DFT results

| crystal | space group | theory | result |
|---|---|---|---|
| Ba4EuGa5Pb | Amm2 | PBE+U | a 10.84 angstrom; b 6.026 angstrom; lattice constant c 10.40 angstrom |
| ordered Mg0.75Zn0.25Te | Cmmm | r2SCAN | V/N 26.0 Å^3/atom |
| PbIn2ZrO6 | R32 | LDA | electron effective mass 0.86 m_e |
| CsKMoF6 | F-43m | PET-OMat-S (machine-learned potential) | V/N 20.6 Å^3/atom |